Calculated properties

When randomly placed Al atoms on Au sites in AuAl (P21/m) (6.0 per 100 lattice sites, or 12% of the Au sites) is calculated with GGA-PBEsol (remark: the perfect host distorts too; a cell changed shape, which a film might not allow), the shortest distance from Au to the nearest Au is 2.81 Å, the shortest distance from Au to the nearest Al is 2.48 Å and the shortest distance from Al to the nearest Al is 2.59 Å.
We ran GGA-PBEsol on random substitution of gold by aluminum in AuAl2 (Fm-3m) (concentration 17% on the gold sublattice, 5.8 per 100 sites overall) and found that its shortest distance from Au to the nearest Au is 4.22 Å, its shortest distance from Au to the nearest Al is 2.56 Å and its shortest distance from Al to the nearest Al is 2.62 Å.